Within r2SCAN+rVV10 shifted to the HSE06 gap, KTmCdBr6 [P-31c] is found to have a refractive index in the long-wavelength limit of 1.81, a clamped-ion dielectric permittivity ε(∞) of 3.27, a n(589 nm) of 1.85, a Δn(λ → ∞) of 0.021, a 589 nm birefringence of 0.026 and a ν$_d$ of 28.